Simulation summary

As measured, bulk YN (Fm-3m) has a band gap of 1.5 eV. According to HSE06@PBE, the (001) facet of B1 YN (7.4 Å film) has a computed band gap E_g of 1.48 eV.

Experimentally, SiO2 (phase not stated) has a band gap of 9.0 eV (300 K). At the HSE06@PBE level, orthorhombic tridymite (SiO2) [C222_1] shows a computed band gap E_g of 7.34 eV.